Calculated properties

Calculations on niobium(IV) selenide (P6<sub>3</sub>/mmc, hexagonal) with LDA yield a volumetric mass density of 6.91 g/cm3 and a DOS at E<sub>F</sub> of 0.86 per eV per atom. Measurements on NbSe2 (P63/mmc) find a density of 6480 kg/m³.
With r²SCAN, we obtain for Ca<sub>2</sub>Pd<sub>3</sub>Ge (R-3m, rhombohedral) an enthalpy of formation of -0.81 eV per atom.